Computed values

Task: estimate the r²SCAN result for the Mo-Ni-Rh compound Mo₂NiRh₆ in #12.
Answer: real part of the relative permittivity at 633 nm -13 and imaginary dielectric function ε_2(633 nm) 49

Q: What does r²SCAN give for the Ca-Pt-Au compound Ca₂Pt₃Au₄ in #69?
A: The real part of the relative permittivity at 633 nm is -5.8 and the imaginary dielectric function ε_2(633 nm) is 20.